First-principles data

We ran PET-MAD-S 1.6 (machine-learned potential) on NiAgPd2In2 (P3m1) (-2% isotropic strain within the (11-20) plane) and found that its atomic volume is 15.9 Å3/atom.
When Pd7In (I4/mmm) (under 5 GPa pressure) is calculated with DFT (PBEsol), the atomic volume is 14.7 Å3/atom.
When Hf5WCo4 (P4/mmm) is calculated with PBEsol+DMFT, the calculated band gap is 0.00 eV.
We ran HSE06 hybrid DFT on Pt2AgIn4 (R-3m) (fixed Ni2AgIn4 cell) and found that its density of states within about 0.2 eV of the Fermi energy is 0.337 states/eV per atom.
We ran DFT (PBEsol) on TiV3In2B2 (P3m1) (fixed TiV3In2C2 cell) and found that its density of states within about 0.2 eV of the Fermi energy is 0.509 states/eV per atom.
We ran DFT-LDA on V2CrRuN4 (P3m1) and found that its density of states within about 0.2 eV of the Fermi energy is 0.622 states/eV per atom.
When Ca2OF2 (P-3m1) is calculated with SevenNet-l3i5 (machine-learned potential), the formation energy per atom is -3.51 eV per atom.
We ran r2SCAN+D3(BJ) on Al2SeSCl2 (Pm) (-1.2% uniaxial strain along [010]) and found that its strong-absorption onset (α = 10 μm⁻¹) is 5.012 eV, its power reflection coefficient at 589 nm is 12.23 %, its refractive index at 589 nm is 2.076, its imaginary refractive index (589 nm) is 0.000, its refractive index at 193 nm is 2.776 and its imaginary refractive index (193 nm) is 1.573.